| Crystal | Symmetry | Case | Functional | Result |
|---|---|---|---|---|
| Cu2 Ge4 Ta1 Ti1 | P4mm | V(Ge)^× defect (next to 4 Ge, 2 Ta and 2 Ti), calculated in a cell of 32 atoms | HSE06 | density of states within about 0.4 eV of the Fermi level 0.256 states/eV per atom |
| PtNi2Ag3O6 | C2/m | - | PBEsol | density of states within about 0.4 eV of the Fermi level 0.337 states/eV per atom; spin polarisation near the Fermi level 79.77 %; largest spin moment on one atom 1.122 μB |
| As4 Cu1 Zr2 | P-4m2 | - | vdW-DF3-opt1 | density of states within about 0.4 eV of the Fermi level 0.276 states/eV per atom |
| C2 Sb1 Sn1 Zr4 | P-6m2 | - | vdW-DF2 | density of states within about 0.4 eV of the Fermi level 0.447 states/eV per atom |
| Ga1 Mo6 Si1 | Pm-3 | Nb(Mo) defect, 1/24 substitution | r²SCAN | density of states within about 0.4 eV of the Fermi level 0.439 states/eV per atom |
| Au2 Sc1 Zn1 | Fm-3m | Nb(Sc) defect, with 25% niobium | HSE06 | density of states within about 0.4 eV of the Fermi level 0.376 states/eV per atom |
| AgAu5Zn3Ga6 | P31m | middle pair | HSE06 | density of states within about 0.4 eV of the Fermi level 0.315 states/eV per atom |
| Sc6ZrSe8 | I4/mmm | S substituting for Se (6-fold site), 1 in 16 | HSE06 | density of states within about 0.4 eV of the Fermi level 0.394 states/eV per atom |